{"compound": "gaseous Ti(SiH3)(OMe)3", "system": "name: trimethoxo(silyl)titanium", "method": "binary-encounter-Bethe (BEB) theory on Hartree-Fock orbitals with an ωB97M-V threshold", "remark": "not checked against measurements; Hartree-Fock's electronic state may differ from DFT's", "⟨σ_ion v⟩ for Maxwellian electrons at kT_e = 2 eV [m³/s]": 4.9e-16, "⟨σ_ion v⟩ for Maxwellian electrons at kT_e = 3 eV [m³/s]": 3.7e-15, "⟨σ_ion v⟩ for Maxwellian electrons at kT_e = 5 eV [m³/s]": 2.4e-14, "⟨σ_ion v⟩ for Maxwellian electrons at kT_e = 10 eV [m³/s]": 1.3e-13}
{"compound": "gaseous HfF2(NMe2)", "system": "name: (dimethylamido)difluorohafnium", "method": "binary-encounter-Bethe (BEB) theory on Hartree-Fock orbitals with an ωB97M-V threshold", "remark": "not checked against measurements; Hartree-Fock's electronic state may differ from DFT's", "⟨σ_ion v⟩ for Maxwellian electrons at kT_e = 2 eV [m³/s]": 6.8e-16, "⟨σ_ion v⟩ for Maxwellian electrons at kT_e = 3 eV [m³/s]": 3.6e-15, "⟨σ_ion v⟩ for Maxwellian electrons at kT_e = 5 eV [m³/s]": 1.8e-14, "⟨σ_ion v⟩ for Maxwellian electrons at kT_e = 10 eV [m³/s]": 8.5e-14}
{"compound": "gaseous InCl2(dmae)", "system": "name: dichloro(2-dimethylaminoethoxo)indium", "method": "binary-encounter-Bethe (BEB) theory on Hartree-Fock orbitals with an ωB97M-V threshold", "remark": "not checked against measurements", "⟨σ_ion v⟩ for Maxwellian electrons at kT_e = 2 eV [m³/s]": 3.5e-16, "⟨σ_ion v⟩ for Maxwellian electrons at kT_e = 3 eV [m³/s]": 3.3e-15, "⟨σ_ion v⟩ for Maxwellian electrons at kT_e = 5 eV [m³/s]": 2.4e-14, "⟨σ_ion v⟩ for Maxwellian electrons at kT_e = 10 eV [m³/s]": 1.4e-13}
{"compound": "gaseous ScBr2(NH2)", "system": "name: amidodibromoscandium", "method": "binary-encounter-Bethe (BEB) theory on Hartree-Fock orbitals with an ωB97M-V threshold", "remark": "not checked against measurements; Hartree-Fock's electronic state may differ from DFT's", "⟨σ_ion v⟩ for Maxwellian electrons at kT_e = 2 eV [m³/s]": 4.1e-16, "⟨σ_ion v⟩ for Maxwellian electrons at kT_e = 3 eV [m³/s]": 3.6e-15, "⟨σ_ion v⟩ for Maxwellian electrons at kT_e = 5 eV [m³/s]": 2.3e-14, "⟨σ_ion v⟩ for Maxwellian electrons at kT_e = 10 eV [m³/s]": 1.1e-13}
{"compound": "gaseous YCl2(SMe)", "system": "name: dichloro(methanethiolato)yttrium", "method": "binary-encounter-Bethe (BEB) theory on Hartree-Fock orbitals with an ωB97M-V threshold", "remark": "not checked against measurements; Hartree-Fock's electronic state may differ from DFT's", "⟨σ_ion v⟩ for Maxwellian electrons at kT_e = 2 eV [m³/s]": 4.9e-16, "⟨σ_ion v⟩ for Maxwellian electrons at kT_e = 3 eV [m³/s]": 4e-15, "⟨σ_ion v⟩ for Maxwellian electrons at kT_e = 5 eV [m³/s]": 2.5e-14, "⟨σ_ion v⟩ for Maxwellian electrons at kT_e = 10 eV [m³/s]": 1.3e-13}
{"compound": "gaseous VOF2", "system": "name: difluorooxovanadium", "method": "binary-encounter-Bethe (BEB) theory on Hartree-Fock orbitals with an ωB97M-V threshold", "remark": "not checked against measurements; its ionization threshold is unsure; Hartree-Fock's electronic state may differ from DFT's", "⟨σ_ion v⟩ for Maxwellian electrons at kT_e = 2 eV [m³/s]": 2.2e-17, "⟨σ_ion v⟩ for Maxwellian electrons at kT_e = 3 eV [m³/s]": 2.8e-16, "⟨σ_ion v⟩ for Maxwellian electrons at kT_e = 5 eV [m³/s]": 3e-15, "⟨σ_ion v⟩ for Maxwellian electrons at kT_e = 10 eV [m³/s]": 2.4e-14}
{"compound": "gaseous HfMeCl2", "system": "name: dichloro(methyl)hafnium", "method": "binary-encounter-Bethe (BEB) theory on Hartree-Fock orbitals with an ωB97M-V threshold", "remark": "not checked against measurements; Hartree-Fock's electronic state may differ from DFT's", "⟨σ_ion v⟩ for Maxwellian electrons at kT_e = 2 eV [m³/s]": 4.9e-16, "⟨σ_ion v⟩ for Maxwellian electrons at kT_e = 3 eV [m³/s]": 3.3e-15, "⟨σ_ion v⟩ for Maxwellian electrons at kT_e = 5 eV [m³/s]": 2e-14, "⟨σ_ion v⟩ for Maxwellian electrons at kT_e = 10 eV [m³/s]": 1e-13}
{"compound": "gaseous ReO2(NH2)", "system": "name: amidodioxorhenium", "method": "binary-encounter-Bethe (BEB) theory on Hartree-Fock orbitals with an ωB97M-V threshold", "remark": "not checked against measurements; Hartree-Fock's electronic state may differ from DFT's", "⟨σ_ion v⟩ for Maxwellian electrons at kT_e = 2 eV [m³/s]": 2.1e-16, "⟨σ_ion v⟩ for Maxwellian electrons at kT_e = 3 eV [m³/s]": 1.6e-15, "⟨σ_ion v⟩ for Maxwellian electrons at kT_e = 5 eV [m³/s]": 1e-14, "⟨σ_ion v⟩ for Maxwellian electrons at kT_e = 10 eV [m³/s]": 5.7e-14}
{"compound": "gaseous NiCl2(OH2)", "system": "name: aquadichloronickel", "method": "binary-encounter-Bethe (BEB) theory on Hartree-Fock orbitals with an ωB97M-V threshold", "remark": "not checked against measurements; Hartree-Fock's electronic state may differ from DFT's", "⟨σ_ion v⟩ for Maxwellian electrons at kT_e = 2 eV [m³/s]": 2.2e-16, "⟨σ_ion v⟩ for Maxwellian electrons at kT_e = 3 eV [m³/s]": 2e-15, "⟨σ_ion v⟩ for Maxwellian electrons at kT_e = 5 eV [m³/s]": 1.4e-14, "⟨σ_ion v⟩ for Maxwellian electrons at kT_e = 10 eV [m³/s]": 7.6e-14}
{"compound": "gaseous CuF(NH2)", "system": "name: amidofluorocopper", "method": "binary-encounter-Bethe (BEB) theory on Hartree-Fock orbitals with an ωB97M-V threshold", "remark": "not checked against measurements; Hartree-Fock's electronic state may differ from DFT's", "⟨σ_ion v⟩ for Maxwellian electrons at kT_e = 2 eV [m³/s]": 5.4e-17, "⟨σ_ion v⟩ for Maxwellian electrons at kT_e = 3 eV [m³/s]": 5.6e-16, "⟨σ_ion v⟩ for Maxwellian electrons at kT_e = 5 eV [m³/s]": 4.6e-15, "⟨σ_ion v⟩ for Maxwellian electrons at kT_e = 10 eV [m³/s]": 2.9e-14}
{"compound": "gaseous RuCpCl(CO)", "system": "name: carbonylchloro(cyclopentadienyl)ruthenium", "method": "binary-encounter-Bethe (BEB) theory on Hartree-Fock orbitals with an ωB97M-V threshold", "remark": "not checked against measurements; Hartree-Fock's electronic state may differ from DFT's", "⟨σ_ion v⟩ for Maxwellian electrons at kT_e = 2 eV [m³/s]": 6.6e-16, "⟨σ_ion v⟩ for Maxwellian electrons at kT_e = 3 eV [m³/s]": 4.7e-15, "⟨σ_ion v⟩ for Maxwellian electrons at kT_e = 5 eV [m³/s]": 2.8e-14, "⟨σ_ion v⟩ for Maxwellian electrons at kT_e = 10 eV [m³/s]": 1.4e-13}
{"compound": "gaseous GaMe2Et", "system": "name: ethyldimethylgallium", "method": "binary-encounter-Bethe (BEB) theory on Hartree-Fock orbitals with an ωB97M-V threshold", "remark": "not checked against measurements", "⟨σ_ion v⟩ for Maxwellian electrons at kT_e = 2 eV [m³/s]": 3.6e-16, "⟨σ_ion v⟩ for Maxwellian electrons at kT_e = 3 eV [m³/s]": 2.9e-15, "⟨σ_ion v⟩ for Maxwellian electrons at kT_e = 5 eV [m³/s]": 1.9e-14, "⟨σ_ion v⟩ for Maxwellian electrons at kT_e = 10 eV [m³/s]": 1e-13}
{"compound": "gaseous GaH2(AsH3)", "system": "name: (arsine)dihydridogallium", "method": "binary-encounter-Bethe (BEB) theory on Hartree-Fock orbitals with an ωB97M-V threshold", "remark": "not checked against measurements", "⟨σ_ion v⟩ for Maxwellian electrons at kT_e = 2 eV [m³/s]": 9.4e-16, "⟨σ_ion v⟩ for Maxwellian electrons at kT_e = 3 eV [m³/s]": 4.6e-15, "⟨σ_ion v⟩ for Maxwellian electrons at kT_e = 5 eV [m³/s]": 2.1e-14, "⟨σ_ion v⟩ for Maxwellian electrons at kT_e = 10 eV [m³/s]": 8.3e-14}
{"compound": "gaseous LuOCl", "system": "name: chlorooxolutetium", "method": "binary-encounter-Bethe (BEB) theory on Hartree-Fock orbitals with an ωB97M-V threshold", "remark": "not checked against measurements; Hartree-Fock's electronic state may differ from DFT's", "⟨σ_ion v⟩ for Maxwellian electrons at kT_e = 2 eV [m³/s]": 3.3e-16, "⟨σ_ion v⟩ for Maxwellian electrons at kT_e = 3 eV [m³/s]": 2.5e-15, "⟨σ_ion v⟩ for Maxwellian electrons at kT_e = 5 eV [m³/s]": 1.5e-14, "⟨σ_ion v⟩ for Maxwellian electrons at kT_e = 10 eV [m³/s]": 7.1e-14}
{"compound": "gaseous TaHCl", "system": "name: chlorohydridotantalum", "method": "binary-encounter-Bethe (BEB) theory on Hartree-Fock orbitals with an ωB97M-V threshold", "remark": "not checked against measurements; Hartree-Fock's electronic state may differ from DFT's; a ground state's spin is unsure", "⟨σ_ion v⟩ for Maxwellian electrons at kT_e = 2 eV [m³/s]": 5.6e-16, "⟨σ_ion v⟩ for Maxwellian electrons at kT_e = 3 eV [m³/s]": 3.5e-15, "⟨σ_ion v⟩ for Maxwellian electrons at kT_e = 5 eV [m³/s]": 1.8e-14, "⟨σ_ion v⟩ for Maxwellian electrons at kT_e = 10 eV [m³/s]": 7.9e-14}
{"compound": "gaseous APTES", "system": "name: (3-aminopropyl)triethoxysilane", "method": "binary-encounter-Bethe (BEB) theory on Hartree-Fock orbitals with an ωB97M-V threshold", "remark": "not checked against measurements", "⟨σ_ion v⟩ for Maxwellian electrons at kT_e = 2 eV [m³/s]": 4.5e-16, "⟨σ_ion v⟩ for Maxwellian electrons at kT_e = 3 eV [m³/s]": 4.2e-15, "⟨σ_ion v⟩ for Maxwellian electrons at kT_e = 5 eV [m³/s]": 3.2e-14, "⟨σ_ion v⟩ for Maxwellian electrons at kT_e = 10 eV [m³/s]": 1.9e-13}
{"compound": "gaseous La(NH2)3", "system": "name: triamidolanthanum", "method": "binary-encounter-Bethe (BEB) theory on Hartree-Fock orbitals with an ωB97M-V threshold", "remark": "not checked against measurements; Hartree-Fock's electronic state may differ from DFT's", "⟨σ_ion v⟩ for Maxwellian electrons at kT_e = 2 eV [m³/s]": 6.6e-16, "⟨σ_ion v⟩ for Maxwellian electrons at kT_e = 3 eV [m³/s]": 4.3e-15, "⟨σ_ion v⟩ for Maxwellian electrons at kT_e = 5 eV [m³/s]": 2.3e-14, "⟨σ_ion v⟩ for Maxwellian electrons at kT_e = 10 eV [m³/s]": 1e-13}
{"compound": "gaseous Ge(OEt)2", "system": "name: diethoxogermanium", "method": "binary-encounter-Bethe (BEB) theory on Hartree-Fock orbitals with an ωB97M-V threshold", "remark": "not checked against measurements", "⟨σ_ion v⟩ for Maxwellian electrons at kT_e = 2 eV [m³/s]": 3e-16, "⟨σ_ion v⟩ for Maxwellian electrons at kT_e = 3 eV [m³/s]": 2.6e-15, "⟨σ_ion v⟩ for Maxwellian electrons at kT_e = 5 eV [m³/s]": 1.8e-14, "⟨σ_ion v⟩ for Maxwellian electrons at kT_e = 10 eV [m³/s]": 1e-13}
{"compound": "gaseous InH2I", "system": "name: dihydridoiodoindium", "method": "binary-encounter-Bethe (BEB) theory on Hartree-Fock orbitals with an ωB97M-V threshold", "remark": "not checked against measurements", "⟨σ_ion v⟩ for Maxwellian electrons at kT_e = 2 eV [m³/s]": 5.5e-16, "⟨σ_ion v⟩ for Maxwellian electrons at kT_e = 3 eV [m³/s]": 3.9e-15, "⟨σ_ion v⟩ for Maxwellian electrons at kT_e = 5 eV [m³/s]": 2.1e-14, "⟨σ_ion v⟩ for Maxwellian electrons at kT_e = 10 eV [m³/s]": 9.1e-14}
{"compound": "gaseous CdS", "system": "name: cadmium monosulfide", "method": "binary-encounter-Bethe (BEB) theory on Hartree-Fock orbitals with an ωB97M-V threshold", "remark": "not checked against measurements", "⟨σ_ion v⟩ for Maxwellian electrons at kT_e = 2 eV [m³/s]": 1.3e-15, "⟨σ_ion v⟩ for Maxwellian electrons at kT_e = 3 eV [m³/s]": 6.9e-15, "⟨σ_ion v⟩ for Maxwellian electrons at kT_e = 5 eV [m³/s]": 2.9e-14, "⟨σ_ion v⟩ for Maxwellian electrons at kT_e = 10 eV [m³/s]": 1e-13}
{"compound": "gaseous PMe2(NHMe)", "system": "name: dimethyl(methylamino)phosphine", "method": "binary-encounter-Bethe (BEB) theory on Hartree-Fock orbitals with an ωB97M-V threshold", "remark": "not checked against measurements", "⟨σ_ion v⟩ for Maxwellian electrons at kT_e = 2 eV [m³/s]": 5.3e-16, "⟨σ_ion v⟩ for Maxwellian electrons at kT_e = 3 eV [m³/s]": 3.6e-15, "⟨σ_ion v⟩ for Maxwellian electrons at kT_e = 5 eV [m³/s]": 2.1e-14, "⟨σ_ion v⟩ for Maxwellian electrons at kT_e = 10 eV [m³/s]": 1e-13}
{"compound": "gaseous SiMe(NMe2)2", "system": "name: bis(dimethylamido)(methyl)silicon", "method": "binary-encounter-Bethe (BEB) theory on Hartree-Fock orbitals with an ωB97M-V threshold", "remark": "not checked against measurements", "⟨σ_ion v⟩ for Maxwellian electrons at kT_e = 2 eV [m³/s]": 1.2e-15, "⟨σ_ion v⟩ for Maxwellian electrons at kT_e = 3 eV [m³/s]": 6.1e-15, "⟨σ_ion v⟩ for Maxwellian electrons at kT_e = 5 eV [m³/s]": 3.2e-14, "⟨σ_ion v⟩ for Maxwellian electrons at kT_e = 10 eV [m³/s]": 1.5e-13}
{"compound": "gaseous BCl", "system": "name: boron monochloride", "method": "binary-encounter-Bethe (BEB) theory on Hartree-Fock orbitals with an ωB97M-V threshold", "remark": "not checked against measurements", "⟨σ_ion v⟩ for Maxwellian electrons at kT_e = 2 eV [m³/s]": 1.4e-16, "⟨σ_ion v⟩ for Maxwellian electrons at kT_e = 3 eV [m³/s]": 1.1e-15, "⟨σ_ion v⟩ for Maxwellian electrons at kT_e = 5 eV [m³/s]": 7.2e-15, "⟨σ_ion v⟩ for Maxwellian electrons at kT_e = 10 eV [m³/s]": 3.7e-14}
{"compound": "gaseous ZnEt(CF3)", "system": "name: ethyl(trifluoromethyl)zinc", "method": "binary-encounter-Bethe (BEB) theory on Hartree-Fock orbitals with an ωB97M-V threshold", "remark": "not checked against measurements", "⟨σ_ion v⟩ for Maxwellian electrons at kT_e = 2 eV [m³/s]": 1.5e-16, "⟨σ_ion v⟩ for Maxwellian electrons at kT_e = 3 eV [m³/s]": 1.4e-15, "⟨σ_ion v⟩ for Maxwellian electrons at kT_e = 5 eV [m³/s]": 1e-14, "⟨σ_ion v⟩ for Maxwellian electrons at kT_e = 10 eV [m³/s]": 6.3e-14}